## (0001) face of beta-Si3N4 carrying 6.0 NH2 sites and 6.0 NH sites per nm², band of the Si-N stretch of NH2 bonded to Si (mixed with the motion of the slab's own bonds; 4 modes per cell) at the reacting site before the step Ru(chd)(CO)3 → Ru(chd)(CO)2* + CO (chd = 1,3-cyclohexadiene), computational cell 1.5 nm² in area
DFT (PBEsol) results
remark: not checked against measurements
integrated IR absorption intensity per cell, polarised along the surface normal: 68 km/mol

## C [Fd-3m], As on C's site next to Be on C's site, charge 0, spin 1/2, about C3v symmetry, nucleus: C with 4 C at 1.53 to 1.56 Å, 3.73 Å from the atom with the most spin, mean of 3 alike
HSE06 hybrid DFT results
isotropic HFCC for ¹³C: 11.6 MHz
b(¹³C) (where A∥ = a + 2b): 3.74 MHz
integrated spin magnetization in the atom's Voronoi volume: 0.027 electrons
atomic s spin population ρs (PAW sphere): 0.002 electrons
p-projected spin magnetization within the atom's PAW sphere: 0.014 electrons